Simulation summary

With ωB97X-D3(BJ), we obtain for the gas-phase reaction HfCpCl3 + Si(O)(OSiH3)2 → Hf(OSi(OSiH3)2(cyclo[CHCHCHCHCH]))Cl3 (second reactant: a molecular model of a silanone, which is an Si=O; surface modeled: silica) (remark: the new group bends back onto the metal, which a surface may not allow) a Hf-C distance (broken bond, in the product) of 3.05 Å, a Hf-C Mayer bond order (broken bond, in the product) of 0.29, a Hf-O distance (new bond in the product) of 1.93 Å, a Hf-O Mayer bond order (new bond in the product) of 1.05, a Si-C distance (new bond in the product) of 1.88 Å and a Si-C Mayer bond order (new bond in the product) of 0.95.